Formula, System, Theory, Remark, Total spin moment for q = -4 [μB]
ferroelectric orthorhombic hafnium oxide, Hf vacancy complexed with Si on the Hf site, HSE06, Si_Hf–v_Hf(-4) may not be converged, 0